First-principles data

HSE06 on r2SCAN geometries run on Te-substituted AlP (F-43m, P-site dopant fraction 6.25%, dopant concentration 1.5×10²¹ cm⁻³), periodically doped with neutral impurities, r2SCAN cell parameters from before doping, excluding SOC (remark: not checked against measurements) finished: folding-corrected band slope dE/dk at the Fermi surface relative to the undoped band's = 1.06, unfolded spectral weight at the Fermi level = 87 %, tellurium admixture in the band at the Fermi energy = 4.7 %, replaced-atom character of the undoped band at the Fermi surface = 2.6 %
LAK on r2SCAN geometries run on 3C-SiC (F-43m) with Be on 3.12% of the Si sites (1.5×10²¹ cm⁻³), periodic array of neutral dopants, at the undoped r2SCAN lattice, site symmetry 3m, no spin-orbit coupling (remark: not checked against measurements; another form is close in energy, and other methods may prefer it; the band is ill-defined at some k-points) finished: folding-corrected band slope dE/dk at the Fermi surface relative to the undoped band's = 0.95, unfolded spectral weight at the Fermi level = 79 %, beryllium admixture in the band at the Fermi energy = 4.8 %, replaced-atom character of the undoped band at the Fermi surface = 0.9 %
LAK on r2SCAN geometries run on Al-substituted ZnTe (F-43m, Zn-site dopant fraction 6.25%, dopant concentration 1.1×10²¹ cm⁻³), neutral dopant repeated periodically, cell clamped at the dopant-free r2SCAN+rVV10 lattice, SO coupling ignored (remark: not checked against measurements) finished: folding-corrected band slope dE/dk at the Fermi surface relative to the undoped band's = 0.99, unfolded spectral weight at the Fermi level = 88 %, aluminum admixture in the band at the Fermi energy = 9.5 %, replaced-atom character of the undoped band at the Fermi surface = 3.4 %
LAK on r2SCAN geometries run on indium-doped silicon (Fd-3m) with a substitutional dopant concentration of 3.9×10²⁰ cm⁻³ (0.781 at.%), periodically doped with neutral impurities, r2SCAN cell parameters from before doping, excluding SOC (remark: not checked against measurements; the mass is rough, as the band is strongly mixed) finished: folding-corrected band slope dE/dk at the Fermi surface relative to the undoped band's = 0.85
HSE06 on r2SCAN geometries run on cubic ZnS (F-43m) with Al/(Al+Zn) = 6.25% (1.6×10²¹ cm⁻³), periodically doped with neutral impurities, r2SCAN cell parameters from before doping, excluding SOC (remark: not checked against measurements) finished: folding-corrected band slope dE/dk at the Fermi surface relative to the undoped band's = 1.04, unfolded spectral weight at the Fermi level = 95 %, aluminum admixture in the band at the Fermi energy = 4.9 %, replaced-atom character of the undoped band at the Fermi surface = 2.8 %
r²SCAN run on wurtzite CdSe (P63mc) with In on 2.78% of the Cd sites (4.9×10²⁰ cm⁻³), periodic array of neutral dopants, at the undoped r2SCAN+rVV10 lattice, no spin-orbit coupling (remark: not checked against measurements) finished: folding-corrected band slope dE/dk at the Fermi surface relative to the undoped band's = 0.94, unfolded spectral weight at the Fermi level = 79 %, indium admixture in the band at the Fermi energy = 14 %, replaced-atom character of the undoped band at the Fermi surface = 1.3 %
HSE06 on r2SCAN geometries run on oxygen-doped silicon (Fd-3m) with a substitutional dopant concentration of 7.7×10²⁰ cm⁻³ (1.56 at.%), periodic neutral dopants on C_2v sites, pristine r2SCAN cell, no SOC (remark: not checked against measurements) finished: v_doped/v_undoped (conduction band velocity, supercell folding corrected, at the filling level for one electron per dopant) = 0.95, retained spectral weight (unfolded conduction band, at the level for 1 electron/dopant) = 79 %, site-projected CB weight on O (at the filling level for 1 electron/dopant) = 1.1 %, CB weight on replaced host atom (undoped, at E_F for n = N_dopant) = 1.6 %
r²SCAN run on α-Ga₂O₃:Sn (R-3c) with Sn_Ga on 6.25% of Ga sites, 2.6×10²¹ cm⁻³, periodically doped with neutral impurities, r2SCAN cell parameters from before doping, excluding SOC (remark: not checked against measurements) finished: folding-corrected band slope dE/dk at the Fermi surface relative to the undoped band's = 0.97, unfolded spectral weight at the Fermi level = 81 %, tin admixture in the band at the Fermi energy = 16 %, replaced-atom character of the undoped band at the Fermi surface = 3.2 %
r²SCAN run on Ge-substituted BP (F-43m, P-site dopant fraction 6.25%, dopant concentration 2.7×10²¹ cm⁻³), periodically doped with neutral impurities, r2SCAN cell parameters from before doping, excluding SOC (remark: not checked against measurements) finished: folding-corrected band slope dE/dk at the Fermi surface relative to the undoped band's = 0.98, unfolded spectral weight at the Fermi level = 76 %, germanium admixture in the band at the Fermi energy = 11 %, replaced-atom character of the undoped band at the Fermi surface = 3.6 %
LAK on r2SCAN geometries run on wurtzite-structure CdS (P6₃mc) with an Br concentration of 1.2×10²¹ cm⁻³, i.e. 6.25% of the S replaced, neutral dopant repeated periodically, cell clamped at the dopant-free r2SCAN+rVV10 lattice, SO coupling ignored (remark: not checked against measurements) finished: folding-corrected band slope dE/dk at the Fermi surface relative to the undoped band's = 0.98, unfolded spectral weight at the Fermi level = 96 %, bromine admixture in the band at the Fermi energy = 3.2 %, replaced-atom character of the undoped band at the Fermi surface = 3.3 %
LAK on r2SCAN geometries run on R3m-phase InGaZnO₄ doped on the Zn site at Ti/(Ti + Zn) = 25 at.% (3.1×10²¹ Ti atoms/cm³), non-SOC calculation, crystal with distinct Ga and Zn layers, ordered array of charge-neutral dopants, local symmetry C_s, undoped lattice constants from r2SCAN (remark: not checked against measurements; another form is close in energy, and other methods may prefer it) finished: folding-corrected band slope dE/dk at the Fermi surface relative to the undoped band's = 0.98, unfolded spectral weight at the Fermi level = 93 %, titanium admixture in the band at the Fermi energy = 3.3 %, replaced-atom character of the undoped band at the Fermi surface = 2.0 %
r²SCAN run on monoclinic Ga₂O₃ (β phase, C2/m) with a substitutional V density of 6.3×10²⁰/cm³ (1.67% of the Ga lattice sites), r2SCAN cell dimensions of the dopant-free crystal, periodic neutral dopants on 6-coordinate sites with O ligands, spin-orbit effects excluded (remark: not checked against measurements) finished: v_doped/v_undoped (conduction band velocity, supercell folding corrected, at the filling level for one electron per dopant) = 0.98, retained spectral weight (unfolded conduction band, at the level for 1 electron/dopant) = 98 %, site-projected CB weight on V (at the filling level for 1 electron/dopant) = 1.2 %, CB weight on replaced host atom (undoped, at E_F for n = N_dopant) = 0.9 %